Calculated properties

With RPBE, we obtain for Co₄Ge₇Si [C2, monoclinic] (+1.5% axial strain along [100] at fixed cross-section) a DOS within ~0.4 eV of EF of 0.427 states/eV per atom.
Calculations on O₄SnZr [P3̄m1, trigonal] (ε_biax = -0.75% in the (0001) plane) with PET-OMat-S+D3(BJ) (machine-learned potential) yield an elastic strain energy of 2.012 meV atom⁻¹ and a direction-averaged in-plane stress σip (positive for tension) of -3.083 GPa.
Calculations on Al₂As₂BaSr [Pm, monoclinic] with MACE-MPA-0 (machine-learned potential) yield a polycrystalline shear modulus in the Voigt-Reuss-Hill approximation of 19.90 GPa and a polycrystalline Young's modulus (Hill) of 51.75 GPa.
Calculations on GeMg₂O₆Sn [R3, rhombohedral] (ε_biax = +1% in the (0001) plane) with DFT (PBE) yield a volume per atom of 11.0 Å³/atom.
With DFT (PBE), we obtain for HfO₈Si₂Sn [I4̄m2, tetragonal] (under +1.5% shear between [100] and [001]) (remark: without LO-TO splitting) a highest phonon wavenumber at q = 0 (without LO–TO splitting) of 970 1/cm.
With r2SCAN meta-GGA, we obtain for CuZn2GaSe4 [R3m] (+1% biaxial strain in the (0001) plane) an out-of-plane strain normal to (0001) of -0.663 %.
With optB88-vdW, we obtain for NiPS₄ [C2/m, monoclinic] (remark: doubtful) a volume per atom of 19.4 Å³/atom.
With DFT (PBEsol), we obtain for Sc3Al2N5 [R-3m] (-1.5% biaxial strain in the (0001) plane) an elastic strain energy of 8.113 meV atom⁻¹ and a direction-averaged in-plane stress σip (positive for tension) of -8.686 GPa.